Ni0.52Hf0.35Al0.13 metallic glass
functional: DFT-r2SCAN
remark: a learned potential made the glass; some cells are partly ordered
phonon heat capacity Cv(100 K) in the harmonic approximation: 0.164 J g⁻¹ K⁻¹
phonon heat capacity Cv(150 K) in the harmonic approximation: 0.205 J g⁻¹ K⁻¹
phonon heat capacity Cv(200 K) in the harmonic approximation: 0.225 J g⁻¹ K⁻¹
phonon heat capacity Cv(250 K) in the harmonic approximation: 0.236 J g⁻¹ K⁻¹
phonon heat capacity Cv(300 K) in the harmonic approximation: 0.243 J g⁻¹ K⁻¹
phonon heat capacity Cv(400 K) in the harmonic approximation: 0.250 J g⁻¹ K⁻¹

amorphous Sn56Si20Mg19Ga5 oxide
functional: r2SCAN+rVV10
remark: a learned potential made the glass
phonon heat capacity Cv(500 K) in the harmonic approximation: 0.554 J g⁻¹ K⁻¹
phonon heat capacity Cv(600 K) in the harmonic approximation: 0.576 J g⁻¹ K⁻¹